Calculated properties

W_Hf near the a-HfO2/monolayer WSe2 interface, 5.9 Å from interface 1 in a-HfO2, coordinated by 7 O
functional: TASK
remark: one site in one model; the same calculation in HSE06 missed its lab check
ε(+2/+1) − E_VBM (monolayer WSe2): 0.33 eV
ε(+1/0) − E_VBM (monolayer WSe2): 0.41 eV